First-principles data

Al3GaP4S12Se4 in P1 by r2SCAN → formation enthalpy -0.61 eV atom⁻¹
CdZn2S2Te in P3m1, (11-20) surface, 10.2 Å film by HISS (remark: doubtful: it includes the strain energy of another functional's geometry) → E_surf 0.31 J/m^2
SrIr₂Si₂ in I4/mmm, neutral N interstitial, pure-element reservoirs, 25-atom supercell by optB88-vdW (remark: doubtful: it includes the strain energy of another functional's geometry) → energy of formation -1.88 eV
YNiIn₂ (001) in Cmcm, thickness t = 14.5 Å by PBEsol → E_surf 1.46 J/m^2
ZrVS₄ (010) in Pc, thickness t = 18.1 Å by PBEsol → work function Φ 5.16 eV
NaCdAs (010) in Pnma, thickness t = 8.9 Å by PBEsol → IP 3.86 eV
Sc3FeGa3Sn2 in P-62m, (10-10) surface, 12.0 Å film by r2SCAN+rVV10 → E_surf 1.22 J/m^2
Cd₇S₃Se₂Te₂ in Imm2, As-for-Te substitution, substituted fraction x = 1/4 by SevenNet-0 (machine-learned potential) → substitution energy 1.05 eV
La₂Ir₃AgSb₄ in C222, Sn-for-Sb substitution (site 3 of 3), substituted fraction x = 1/12 by HSE06 → D(E) averaged from about 0.4 eV below to about 0.4 eV above EF 0.373 states/eV per atom
Mg₆Pd₂Zn (112̄0) in P3̄m1, thickness t = 6.9 Å by r2SCAN → E_surf 0.91 J/m^2
Ti₄AgIn₃ in I4/mmm by r2SCAN → unit-cell parameter a 4.161 Å, lattice constant c 17.00 Å
B₆N₃P₂As in P3m1, neutral N monovacancy (site 2 of 3), 48-atom supercell by HSE06 → D(E) averaged from about 0.4 eV below to about 0.4 eV above EF 0.071 states/eV per atom
PtB (112̄0) in P3̄m1, thickness t = 4.6 Å by r2SCAN → E_surf 1.87 J/m^2
PbSn2SSe2 in I4/mmm, (110) surface, 11.8 Å film by PBEsol → electron affinity 3.59 eV
TiHfCN in P4/mmm, neutral Ti monovacancy, 32-atom supercell by PBEsol → D(E) averaged from about 0.4 eV below to about 0.4 eV above EF 0.238 states/eV per atom
AlSiTe in C2/m by r2SCAN+rVV10 → bulk modulus B 34 GPa
U₂Ni₂In (100) in P4/mbm, thickness t = 3.7 Å by PET-OMat-S (machine-learned potential) → E_surf 1.47 J/m^2
SrCaSSe in R3m, neutral Sr monovacancy, 28-atom supercell by PBEsol (remark: doubtful: the moment doesn't fit the electron count, so bands are partly filled on this k-mesh) → net spin magnetic moment per cell 1.224 Bohr magnetons, maximum site-projected spin moment 0.185 Bohr magnetons
ordered ZnS₀.₁₂₅Te₀.₈₇₅ in R3m, neutral Te monovacancy (site 4 of 7), 48-atom supercell by HSE06 (remark: doubtful: the cells may differ in a second way, such as a distortion that only some of them made, so their differences needn't come from the stated change) → calculated widest DOS gap near the Fermi level EF 1.435 eV, calculated energy separation between the highest filled and lowest empty states 1.435 eV
RbTl2InBr4 in P2/m, neutral In vacancy, 32-atom cell, from the pure elements by HSE06 (remark: doubtful: it includes the strain energy of another functional's geometry) → energy of formation 0.99 eV
La₄GeTe₃ in Cmmm, Se-for-Te substitution (site 2 of 2), substituted fraction x = 1/12 by PET-OMat-S (machine-learned potential) → substitution energy -0.78 eV
Ta₂TiC₃ in P3̄m1, neutral C monovacancy (site 3 of 4), 48-atom supercell by PBEsol → D(E) averaged from about 0.4 eV below to about 0.4 eV above EF 0.309 states/eV per atom
Pt₃TeS₅ in Cm by r2SCAN+D3(BJ) → volume 19.8 Å3/atom
CeAu₄Zn₂ (100) in I4/mmm, thickness t = 10.4 Å by MACE-MPA-0 (machine-learned potential) → E_surf 1.00 J/m^2